First-principles data

DFT-r2SCAN run on amorphous InGaZnO4 with a low mass density of 4.75 g cm⁻³, O atom (bonded to 1 In, 1 Ga and 1 Zn; 2.67 Å from the defect) at an O vacancy (charge 0; the missing O was bonded to 1 In and 2 Ga; nearest metals Ga at 1.5 Å, In at 1.9 Å, Ga at 2.7 Å, Zn at 3.2 Å and Zn at 3.3 Å) (remark: not checked against measurements; a learned potential made the glass; with the core hole its sign may differ) finished: initial-state ΔBE(O 1s) vs. the O mean in the defect-free film = -0.45 eV, initial-state chemical shift of the O 1s XPS binding energy from the same atom's defect-free value = -0.16 eV